Computed values

According to PW91, a two-dimensional (2D) nanosheet of ZrTi3Te4P2 has a work function of 4.9 eV.
According to WC, a two-dimensional (2D) nanosheet of vanadium(III) oxychloride has a work function of 5.3 eV.
According to PBEsol, a two-dimensional (2D) nanosheet of ScNbSe6 (on the lattice of LuNbSe6) (remark: doubtful) has a work function of 5.5 eV.
At the RPBE level, a two-dimensional (2D) nanosheet of NbWS4 (+2.4% biaxial strain in its plane) shows a work function of 5.9 eV.
According to PBE, a two-dimensional (2D) nanosheet of TaWS4 (+3% biaxial strain in its plane) has a work function of 5.9 eV.
At the LAK level, a sheet of Hg2PBr (remark: doubtful) shows a work function of 4.1 eV.
According to revPBE, a two-dimensional (2D) nanosheet of Ti3Se5S (+1.5% biaxial strain in its plane) has a work function of 5.3 eV.
At the PBE level, a two-dimensional (2D) nanosheet of TiSnS2Se2 (remark: doubtful) shows a work function of 5.8 eV.
According to LDA, a two-dimensional (2D) nanosheet of MoReTe4 has a work function of 4.7 eV.
According to LDA, a two-dimensional (2D) nanosheet of Hf2ZrSnSe8 (+0.5% biaxial strain in its plane) has a work function of 5.9 eV.
According to r2SCAN, a two-dimensional (2D) nanosheet of Ga2SeTe2 (on the lattice of Sc2SeTe2) has a work function of 5.5 eV.
At the LDA level, a sheet of HfZrBi2Br2 (+0.5% biaxial strain in its plane) shows a work function of 4.5 eV.
According to PBE, a two-dimensional (2D) nanosheet of ZrMoSe4 (+2% uniaxial strain in its plane, at right angles to a shortest lattice vector) (remark: doubtful: the result may have an error that comes from the set-up or the analysis) has a work function of 5.6 eV.
According to PBE+D3(BJ), a two-dimensional (2D) nanosheet of gallium antimonide (remark: doubtful) has a work function of 4.9 eV.
According to LDA, a two-dimensional (2D) nanosheet of Ge2MnSe4 (remark: doubtful) has a work function of 5.4 eV.
According to HSE06, a two-dimensional (2D) nanosheet of iron(II) sulfide (remark: doubtful: this k-mesh is coarse for a metal) has a work function of 5.0 eV.